compound & system & method & remark & ⁶⁷Zn quadrupolar coupling constant C_Q [MHz] \\
\hline
non-crystalline InGaZnO4 & Zn atom (bonded to 5 O; 3.91 Å from the defect) at an O vacancy holding one H (charge +1; as H on metal; the missing O was bonded to 2 In and 1 Ga; nearest metals Ga at 1.8 Å, In at 2.2 Å, In at 3.0 Å, Ga at 3.7 Å and Ga at 3.7 Å) & HSE06 on r²SCAN geometries & such values missed their lab check; a learned potential made the glass & 15.3 \\